Computed values

## additional B atom in a-Ti37Al27C36, in one cell, at the highest saddle of the easiest endless path, with nearby atoms Al 2.06, Al 2.10, Ti 2.20, Al 2.31 Å away
r²SCAN results
remark: a learned potential made the glass
imaginary wavenumber of B with the host held fixed, lowest of its three modes: 33 cm⁻¹
B vibrational frequency (host atoms fixed, middle of three modes): 486 cm⁻¹
wavenumber of the highest of three localised boron modes in a rigid host: 654 cm⁻¹